Computed values

Q: What does r2SCAN+rVV10 give for Li/Hf co-doped zinc-blende GaN (4.17% Li and 8.33% Hf, as fractions of cation sites) (fully relaxed Ga42Hf4Li2N48 supercell, one special quasi-random structure) (remark: the same calculation in HSE06 missed its lab check)?
A: The calculated band gap (counting any defect levels) is 1.63 eV.

Task: estimate the HSE result for an O vacancy with one H 2.7 Å away (charge 0; as H on metal; the missing O was bonded to 1 In, 1 Ga and 2 Zn; the metals nearest to the vacant site are Ga at 1.7 Å, In at 2.0 Å, Zn at 2.8 Å, Zn at 3.0 Å and Zn at 3.0 Å) in In-Ga-Zn oxide (amorphous, 3:1:2 metal atomic ratio) (remark: not checked against measurements; a learned potential made the glass; it may ionize in a larger cell).
Answer: energy relative to the mean of the two neighbouring charge states (positive if this form is never stable) 1.05 eV

Task: estimate the r2SCAN with semicore states result for a Zn atom (bonded to 4 O at 1.90 to 2.07 Å) in amorphous Ga-Zn oxide (Ga:Zn = 1:2) (defect-free, quenched sample 4) (remark: such values missed their lab check; a learned potential made the glass).
Answer: quadrupole coupling C_Q of ⁶⁷Zn 32.5 MHz

Task: estimate the optB88-vdW on rev-vdW-DF2 geometries result for an ordered monolayer of the carboxylic acid C7H5F9O2 (R-COOH → RCOO* + ½ H2, R = 1H,1H,2H,2H-perfluorohexyl) on bare Ta(110) (2.61 molecules per nm², 1 per cell) (remark: not checked against measurements; noisy by about 0.05 eV).
Answer: work function of the uncoated surface 4.99 eV

Q: What does HSE06 + one-dimensional multiphonon theory give for a pair made of Si-site As and interstitial H in 4H-SiC (Si k-site, spin moment 1 μB at q = +1, 0 μB at q = 0, not the ground-state structure at q = +1 but a metastable one) (remark: one charge is never the lowest (negative U); such values missed their lab check badly, and real capture can be far faster)?
A: The direct multiphonon capture cross-section at 300 K (hole capture at charge 0) is 2.5e-16 cm², the direct multiphonon capture cross-section at 150 K (hole capture at charge 0) is 3.5e-16 cm², the direct multiphonon capture cross-section at 450 K (hole capture at charge 0) is 2e-16 cm², the direct multiphonon capture coefficient at 300 K (hole capture at charge 0) is 2.2e-09 cm³/s and the activation energy of the capture cross-section near 300 K (hole capture at charge 0) is -0.01 eV.

Q: What does r2SCAN on r2SCAN+rVV10 geometries give for an F atom (in F5Mo; bonded to Mo; F-Mo 1.85 Å) of reacted MoF6 (split into F5Mo (on O and Sn) and F (on Sn)) on bare rutile SnO2(110) (coverage 0.78 per nm²) (remark: other products may be lower)?
A: The Bader charge of F (ground state) is -0.54 e.

Q: What does r2SCAN-D4/SMD//B3LYP-D4 give for the aqueous cleavage of the Si-O bond of SiH2(SiH3)-OH (a cluster model of silicon) by acid hydrolysis with H3O⁺ (3 further explicit waters, etchant at 1 mol/L, associative path) (remark: this method missed its lab check; the change with temperature is unreliable; probably too high, as the hydronium must stay beside the bond)?
A: The log10 of the Eyring rate per bond in s⁻¹ (80 °C, 1 mol/L of etchant) is 4.2 and the log10 of the Eyring rate per bond in s⁻¹ (160 °C, 1 mol/L of etchant) is 4.3.

Q: What does LAK on r2SCAN geometries give for a Zn atom (bonded to 4 O; 3.74 Å from the defect) at an O vacancy holding two H (charge +2; as one H on metal and a hydroxyl; the missing O was bonded to 2 Ga and 1 Zn; nearest metals Zn at 1.7 Å, Ga at 1.8 Å, Ga at 3.0 Å, Ga at 3.1 Å and Ga at 3.6 Å) in amorphous Ga-Zn oxide (Ga:Zn = 1:1) (remark: such values missed their lab check; a learned potential made the glass; includes a lasting rearrangement of the glass)?
A: The quadrupole coupling C_Q of ⁶⁷Zn is 29.1 MHz.

Task: estimate the HSE result for a pair made of N-site S and N-site S in AlN (charge -1, spin 1/2, about Cs symmetry, nucleus: Al with 4 N at 1.86 to 1.89 Å, 4.96 Å from the atom with the most spin, mean of 2 alike).
Answer: quadrupole coupling eQVzz/h of ²⁷Al -1.84 MHz, field-gradient asymmetry η 0.45, net spin on the atom (in its Voronoi cell) 0.009 electrons, net s spin on the atom (in its PAW sphere) 0.004 electrons, net p spin on the atom (in its PAW sphere) 0.003 electrons and net d spin on the atom (in its PAW sphere) 0.001 electrons

Q: What does r2SCAN ΔSCF give for an O atom (neighbours Ga at 1.86 Å (which has 4 O), Ga at 1.90 Å (4 O), Ga at 2.03 Å (5 O); 2.52 Å from the defect) at an O vacancy (charge +2; the missing O was bonded to 1 In and 2 Ga; nearest metals Ga at 2.6 Å, In at 2.6 Å, Ga at 2.8 Å, Ga at 3.0 Å and Ga at 3.2 Å) in In-Ga-Zn oxide (amorphous, 1:4:1 metal atomic ratio) (remark: not checked against measurements; a learned potential made the glass; without the cell's charged background, about 0.2 eV higher per unit of positive charge)?
A: The core-level O 1s binding-energy shift (relative to its element's mean in the defect-free film) is 0.53 eV.

Task: estimate the rev-vdW-DF2 result for an ordered monolayer of the thiol C12H26S (R-SH → RS* + ½ H2, R = dodecyl) on bare Nb(110) (remark: not checked against measurements; a small difference, which magnifies errors).
Answer: reaction energy per added molecule (on going from 3.72 to 4.34 per nm², negative if favourable) -3.8 eV and reaction energy per added molecule (on going from 4.34 to 5.21 per nm², negative if favourable) -2.4 eV

Q: What does HSE06 on r2SCAN geometries give for a Ga atom (bonded to 4 O; 2.90 Å from the defect) at an O vacancy with one H 2.7 Å away (charge -1; as H on metal; the missing O was bonded to 1 In and 2 Zn; the metals nearest to the vacant site are Zn at 1.2 Å, Zn at 1.8 Å, In at 2.3 Å, Ga at 2.9 Å and Ga at 2.9 Å) in non-crystalline InGaZnO4 (remark: such values missed their lab check; a learned potential made the glass; metals trap two of the electrons, and in HSE06 such forms are almost never as stable as charge +1)?
A: The quadrupole coupling C_Q of ⁷¹Ga is 14.0 MHz.

Q: What does r2SCAN+rVV10 give for the reaction O-H* + O-AlMe(OiPr)* → (O)2Al(OiPr)* + CH4 (later ligand exchange; following O-H* + AlMe2(OiPr) → O-AlMe(OiPr)* + CH4; the grafted Al is bonded to one O and one OH of the surface) on Si(100)-(2×1), with one OH and one H on each dimer, and every OH on the same side of the row (1.18 nm² cell) (remark: its k-points omit Γ, so the gap may be too wide)?
A: The calculated gap of the thin slab with its surface states (before the step) is 1.53 eV and the calculated gap of the thin slab with its surface states (after the step, with any gaseous product gone) is 1.53 eV.

Task: estimate the rev-vdW-DF2 result for the reaction Ru(cymene)(chd)* → Ru(chd)* + cymene* on Ru(0001) precovered with 5.0 O per nm² (1.59 nm² cell, chd: 1,3-cyclohexadiene, cymene: p-cymene) (remark: this method missed its lab check on clean surfaces' barriers; DFT didn't follow the whole path).
Answer: activation barrier from the adsorbed reactant 0.98 eV

Q: What does r²SCAN give for Zn2SnO4 (P4122):Ce_Zn 6.25%, 1.5×10²¹ cm⁻³ (neutral dopants periodically arranged on sites of symmetry 2 with 4-fold oxygen coordination, undoped lattice constants from r2SCAN, SOC omitted) (remark: the same calculation in HSE06 missed its lab check)?
A: The calculated change in the band gap (undoped host with as many electrons in jellium) is -0.021 eV, the rise of the absorption edge (undoped host with as many electrons in jellium) is 1.362 eV, the optical effective mass (undoped host with as many electrons in jellium) is 0.469 m_e and the unscreened plasma energy (undoped host with as many electrons in jellium) is 2.13 eV.

Task: estimate the rev-vdW-DF2 result for SiH2Cl2 adsorbed on Ni/Si-terminated NiSi(111) precovered with 1.9 (EtCp) per nm² (1.54 nm² cell) (remark: an adsorbed state may be short-lived).
Answer: Cl-Si bond length within the adsorbate 2.06 Å and Si-H bond length within the adsorbate 1.48 Å

Task: estimate the RPBE//rev-vdW-DF2 result for the reaction CH3CH2I* → C2H5* + I* on Ir(111) precovered with 4.8 I per nm² (1.03 nm² cell) (remark: any barrier to entering the layer is left out; further bonds break past the saddle).
Answer: energy of the transition state relative to the gas-phase reactant 1.21 eV

Task: estimate the PBEsol on HSE06 geometries result for F on O's site next to N on O's site in HfSiO4 in I41/amd (charge -1, spin 1/2, about Cs symmetry, nucleus: O with 1 Si at 1.65 Å and 2 Hf at 2.08 to 2.25 Å, 1.65 Å from the atom with the most spin, mean of 2 alike) (remark: this charge is never the stable one).
Answer: isotropic ¹⁷O hyperfine coupling a -32.1 MHz, axial ¹⁷O hyperfine coupling b (A∥ = a + 2b) -6.43 MHz and net spin on the atom (in its Voronoi cell) 0.046 electrons

Task: estimate the HSE06 + one-dimensional multiphonon theory result for a pair made of Si-site Zr and a Si monovacancy in low quartz (SiO2) (spin state with total moment 1 μB for defect charge -1 and 0 μB for defect charge -2) (remark: the same atoms are lower as another defect; it has rearranged away from the named sites; the repulsion is overstated; depends on where the coupling is taken; such values missed their lab check badly, and real capture can be far faster).
Answer: direct multiphonon capture cross-section at 300 K (electron capture at charge -1) 1.5e-23 cm², direct multiphonon capture cross-section at 450 K (electron capture at charge -1) 3.1e-22 cm², direct multiphonon capture coefficient at 300 K (electron capture at charge -1) 2.5e-16 cm³/s and activation energy of the capture cross-section near 300 K (electron capture at charge -1) 0.19 eV

Q: What does ωB97M-V//ωB97X-D3(BJ) give for the formation of RhH(Me-amd)(CH3)(CO) from Rh(Me-amd)(CO) and CH4 by gas-phase oxidative addition (Me-amd: N,N'-dimethylacetamidinate)?
A: The Eckart tunneling factor at the highest transition state (100 °C) is 1, the Eckart tunneling factor at the highest transition state (200 °C) is 1, the Eckart tunneling factor at the highest transition state (300 °C) is 1 and the Eckart tunneling factor at the highest transition state (400 °C) is 1.

Q: What does r2SCAN+rVV10 give for an S atom (bonded to C, and to Si and Ti of the surface) of intact adsorbed COS on pristine C54 TiSi2(001) (surface concentration Γ = 0.64 nm⁻²) (remark: the thin slab distorts; the surface is metastable, as it has a lower form; partly dissociated, with a bond stretched by over 18%)?
A: The bond length S-C is 1.88 Å, the bond length S-Si (to the surface) is 2.24 Å, the bond length S-Ti (to the surface) is 2.53 Å and the height above the adsorbate-free surface's top heavy atom is 1.8 Å.

Q: What does HSE06 at r2SCAN's lattice give for a pair made of Si-site Al and Si-site Al in sinoite (Si2N2O) (charge 0, C1 symmetry, local vibrational mode: the 2nd highest of 2, mainly a stretch of N-Al, in a phonon gap) (remark: its lab check passed, but had no case like this; may lie within the host's longitudinal optical band)?
A: The harmonic wavenumber is 792 cm-1.

Task: estimate the r²SCAN result for I-doped SnO2 (P42/mnm, 2.08% of O sites substituted, 1.1×10²¹ cm⁻³) (neutral-dopant supercell, cell held at the pristine r2SCAN lattice, mirror-only site symmetry, spin-orbit coupling omitted) (remark: not checked against measurements; another form is close in energy, and other methods may prefer it).
Answer: calculated mean energy of the I p level in the gap (above the valence band edge) 0.33 eV, calculated bottom of the I p level in the gap (above the valence band edge) 0.09 eV, calculated top of the I p level in the gap (above the valence band edge) 0.37 eV, filling of the I p level in the gap 100 % and share on I of the I p level in the gap 29 %

Q: What does B2GP-PLYP-D3(BJ)//ωB97X-D3(BJ) give for the gas-phase dissociative ionization e⁻ + NbF4(NEtMe) → NbF3(NEtMe)⁺ + F + 2 e⁻ (remark: not checked against measurements)?
A: The thermochemical threshold energy at 0 K is 12.02 eV.